Computed values

ωB97M-V//ωB97X-D3(BJ) predicts that gaseous ZrCl(NH2)2⁻ (anion of: diamidochlorozirconium) has a ground-state spin multiplicity of 1.